Calculated properties

r2SCAN+rVV10 gives the band of the O-H stretch of hydrogen-bonded OH bonded to Si (the higher in wavenumber of 2 such; one mode per cell) at the reacting site after the step O-H* + O-Hf(C5H5)(NMe2)2* → (O)2Hf(C5H5)(NMe2)* + HNMe2 (earlier: HfCp(NMe2)3 binds at O-H and loses NMe2 as HNMe2) on amorphous SiO2 with 4.1 OH per nm² (1.5 nm² cell) (remark: one small patch, and a learned potential made the glass; the product may have lower forms) an average bond length for the stretching mode of 0.983 Å, a Cartesian interatomic force constant along the bond of 38.7 eV/Å² and a H-bond contact distance between H and O of 1.66 Å.

rev-vdW-DF2 gives the band of the antisymmetric N-C stretch of CH3 bonded to N (mixed with the skeletal bend at Al bonded to N and three O; one mode per cell) at the reacting site after the step SiMe3(NMe2) → SiMe3* + NMe2* on clean α-Al2O3(0001) surface (cell area 1.4 nm²) (remark: the product may have lower forms) an average bond length for the stretching mode of 1.449 Å.

r2SCAN+rVV10 predicts that the band of the antisymmetric Si-H stretch of SiH3 bonded to Sn (one mode per cell) at the reacting site after the step SiH4(g) → SiH3* + H* (at the two atoms of one dimer (bare Si and bare Sn)) on clean Si(001)-2×1 (2.4 nm² cell) (remark: the product may have lower forms) has an average bond length for the stretching mode of 1.482 Å and a Cartesian interatomic force constant along the bond of 17.0 eV/Å².

rev-vdW-DF2 predicts that the band of the Si-N stretch of NH2 bonded to Si (mixed with the motion of the slab's own bonds; one mode per cell) at the reacting site before the step N-H* + Si(nPr)Cl3 → N-Si(nPr)Cl2* + HCl on β-Si3N4(0001) with 6.0 NH2 and 6.0 NH per nm² (1.5 nm² cell) has an average bond length for the stretching mode of 1.741 Å.

rev-vdW-DF2 gives the band of the antisymmetric Si-C stretch of CH3 bonded to Si (mixed with the rock of CH3 bonded to Si; one mode per cell) at the reacting site after the step O-H* + SiMe3(NMe2) → O-SiMe3* + HNMe2 on hydroxylated m-HfO2(001) with 7.6 bridging OH/nm² (cell area 1.1 nm²) (remark: the product may have lower forms) an average bond length for the stretching mode of 1.879 Å.